{"formula": "InGaAlSb3", "sg": "Imm2, No. 44", "xc": "r2SCAN + SOC", "Δ_SO [eV]": 0.70, "spin splitting ΔE_VB [meV]": 0.00, "conduction-electron spin splitting [meV]": 1, "conduction-band spin-splitting coefficient α [eV Å]": 0.22}
{"formula": "Ag3InTiTe4", "sg": "P-43m", "xc": "r2SCAN + SOC", "Δ_SO [eV]": 0.22, "spin splitting ΔE_VB [meV]": 2, "conduction-electron spin splitting [meV]": 49, "conduction-band spin-splitting coefficient α [eV Å]": 0.26}
{"formula": "La6Al2SiS14", "sg": "P3, No. 143", "xc": "r2SCAN + SOC", "Δ_SO [eV]": 0.14, "spin splitting ΔE_VB [meV]": 0.00, "conduction-electron spin splitting [meV]": 4}
{"formula": "cubic double perovskite Sr2InSbO6", "xc": "r2SCAN + SOC", "Δ_SO [eV]": 0.018, "spin splitting ΔE_VB [meV]": 0.00, "α (VB spin splitting) [eV Å]": 0.00, "conduction-electron spin splitting [meV]": 0.00, "conduction-band spin-splitting coefficient α [eV Å]": 0.00}
{"formula": "Ca4As2Te", "sg": "Fd-3m, No. 227", "xc": "r2SCAN + SOC", "Δ_SO [eV]": 0.10, "spin splitting ΔE_VB [meV]": 0.00, "α (VB spin splitting) [eV Å]": 0.00, "conduction-electron spin splitting [meV]": 0.00, "conduction-band spin-splitting coefficient α [eV Å]": 0.00}
{"formula": "ZnIn2Se4", "sg": "I-4, No. 82", "xc": "r2SCAN + SOC", "Δ_SO [eV]": 0.36, "spin splitting ΔE_VB [meV]": 0.00, "α (VB spin splitting) [eV Å]": 0.06, "conduction-electron spin splitting [meV]": 0.00, "conduction-band spin-splitting coefficient α [eV Å]": 0.08}
{"formula": "CaSnF6", "sg": "Fm-3m, No. 225", "xc": "r2SCAN + SOC", "Δ_SO [eV]": 0.032, "spin splitting ΔE_VB [meV]": 0.00, "α (VB spin splitting) [eV Å]": 0.00, "conduction-electron spin splitting [meV]": 0.00, "conduction-band spin-splitting coefficient α [eV Å]": 0.00}
{"formula": "spinel Y2MgS4", "xc": "r2SCAN + SOC", "Δ_SO [eV]": 0.094, "spin splitting ΔE_VB [meV]": 0.00, "α (VB spin splitting) [eV Å]": 0.00, "conduction-electron spin splitting [meV]": 0.00, "conduction-band spin-splitting coefficient α [eV Å]": 0.00}